DFT results

Calculations on Ag$_{2}$Pd$_{3}$Mg [P-3m1, #164] with r2SCAN meta-GGA yield a lowest zone-center optical phonon frequency (negative if imaginary) of 86.54 cm-1.
With DFT (PBEsol), we obtain for Si2SnGe [Cc] (+1% uniaxial strain along [001]) a lowest zone-center optical phonon frequency (negative if imaginary) of 69.47 cm-1.
Calculations on Cu$_{2}$SrTe$_{2}$ [I4/mmm, #139] with DFT (PBEsol) yield a lowest zone-center optical phonon frequency (negative if imaginary) of 35.08 cm-1.
With HSE06 hybrid DFT, we obtain for TaVMo2 [C2/m] a lowest zone-center optical phonon frequency (negative if imaginary) of 159.0 cm-1.
Calculations on HfPt2Au [I4/mmm] (-1% biaxial strain in the (001) plane) with r2SCAN meta-GGA yield a lowest zone-center optical phonon frequency (negative if imaginary) of 107.9 cm-1.
With r2SCAN+D3(BJ), we obtain for Hf$_{2}$Sc$_{2}$O$_{5}$Se$_{2}$ [I4/mmm, #139] a lowest zone-center optical phonon frequency (negative if imaginary) of 50.65 cm-1, an ε$_{∞}$ (isotropic average) of 6.489 and a zero-frequency electronic refractive index (directional average) of 2.547.
With HSE06 hybrid DFT, we obtain for PtTa [P4/nmm, #129] (biaxially strained by +1.5% in the (100) plane) a lowest zone-center optical phonon frequency (negative if imaginary) of 113.8 cm-1.
Calculations on Ag$_{2}$Ni$_{3}$Y [P6/mmm, #191] with MACE-MPA-0 (machine-learned potential) yield a lowest zone-center optical phonon frequency (negative if imaginary) of -41.77 cm-1.